MACE-MPA-0 (machine-learned potential) gives CoLa2Ba2Te2O12 (R-3) a GH of 37.70 GPa, an E_VRH of 98.49 GPa, an elastic tensor component C11 of 176.8 GPa, an elastic tensor component C12 of 79.31 GPa, an elastic tensor component C13 of 41.20 GPa and an elastic tensor component C33 of 115.9 GPa. v2-sregTM predicts that a neutral Ti vacancy (6-fold site) in titanium niobium aluminum carbide Ti3Nb2Al2C3 (R-3m) (40-atom host supercell) has a near-Fermi-level density of states (DOS, window half-width ≈ 0.4 eV) of 0.334 states/eV per atom. HSE03 gives substitutional Cd on the Bi site (site 2 of 2) in strontium bismuth oxide Sr2Bi2O5 (Pnma) (1 out of 8) a calculated largest gap near EF of 1.852 eV, a calculated gap between the highest occupied and lowest unoccupied levels of 0.495 eV, a total magnetic moment per cell of 1 Bohr magnetons and a largest local magnetic moment (spin contribution) of 0.476 Bohr magnetons. GGA-PBEsol predicts that the (11-20) surface of AgCu3Ni2Sn2 (R-3m) (6.4 Å film) has a vacuum work function of 4.66 eV. EAM (force field) predicts that intermetallic Co2PdNi2 (10-11) (R-3m) (8.8 Å thick film) has an E_surf of 1.87 J/m². GGA-PBEsol predicts that a (110)-oriented surface of tungsten oxide WO2 (Fm-3m) (6.9 Å thick film) has an E_surf of 1.04 J/m². GGA-PBEsol gives the (010) surface of BaCaC2O6 (P21/m) (10.4 Å film) a conduction band minimum below the vacuum level of 1.92 eV. HSE06 hybrid DFT predicts that intermetallic TiCuAl (11-20) (P-6m2) (8.4 Å thick film) has a calculated bandgap energy of 0.00 eV. vdW-DF2 gives a neutral Zn vacancy in intermetallic Pd2AgZn (Fm-3m) (32-atom host supercell) a near-Fermi-level density of states (DOS, window half-width ≈ 0.4 eV) of 0.252 states/eV per atom. HSE06 hybrid DFT predicts that Bi at a substitutional site in Cu (Fm-3m) (1 out of 27) (remark: doubtful: it includes the strain energy of another functional's geometry) has a ΔE_sub of 1.15 eV. rMS-RPBEl gives a (010)-oriented surface of calcium iridium boride CaIr2B2 (Fddd) (9.2 Å thick film) (remark: doubtful: it includes the strain energy of another functional's geometry) an E_surf of 1.94 J/m². r2SCAN+rVV10 gives CoNiCu3 (R3m) (remark: doubtful: it includes the strain energy of another functional's geometry) a ΔHf of 0.06 eV/atom. r2SCAN meta-GGA predicts that neutral antisite Ni on the W sublattice in intermetallic WRu2Ni (P4/mmm) (32-atom host supercell) has a near-Fermi-level density of states (DOS, window half-width ≈ 0.4 eV) of 0.789 states/eV per atom. DFT-LDA gives intermetallic Co4Pd3 (Immm) a net spin moment of 1.10 μB/atom. HSE06 hybrid DFT gives an isolated sheet of radium gallium bromide RaGa2Br6 an ionization potential of 7.45 eV. r2SCAN meta-GGA predicts that intermetallic MoPt4 (100) (I4/m) (15.5 Å thick film) has a near-Fermi-level density of states (DOS, window half-width ≈ 0.2 eV) of 0.750 states/eV per atom. HSEsol gives In2Al3As4Bi (I-4m2) a calculated bandgap energy of 0.82 eV. HSE06 hybrid DFT predicts that the (110) surface of CaBiO2I (Cmcm) (15.7 Å film) has an average nearest-neighbor distance of 2.437 Å, a separation of the film's two opposite outermost atomic planes of 14.74 Å and a min. internuclear distance of 2.141 Å. GGA-PBEsol gives TaV5W4 (P4/mmm) a lowest zone-center optical phonon frequency (negative if imaginary) of 39.68 cm^-1. r2SCAN meta-GGA gives intermetallic Sc4Co2Cu (0001) (R-3m) (14.1 Å thick film) a vacuum work function of 2.80 eV. HSE06 hybrid DFT gives Ga3PAs2 (010) (Cmc21) (10.2 Å thick film) an ionization potential of 5.32 eV. r2SCAN meta-GGA gives intermetallic RuPt4Pd3 (100) (I4/mmm) (9.7 Å thick film) a calculated bandgap energy of 0.00 eV. DFT-LDA predicts that a neutral Sn vacancy (next to 3 Ge and 1 Si) in Sn2GeSi9 (P3m1) (48-atom simulation cell, with respect to the elemental phases) (remark: doubtful: it includes the strain energy of another functional's geometry) has a defect formation enthalpy ΔHf of 1.50 eV. r2SCAN meta-GGA gives the niobium nickel silicide NbNiSi (P4/nmm) a near-Fermi-level density of states (DOS, window half-width ≈ 0.2 eV) of 0.776 states/eV per atom.